{"formula": "W2VSi6", "sg": "Immm", "xc": "rev-vdW-DF2", "cell volume per atom [A^3/atom]": 13.4}
{"formula": "yttrium oxide bromide", "sg": "P4/nmm", "xc": "r²SCAN+rVV10", "electron effective mass [mₑ]": 0.64}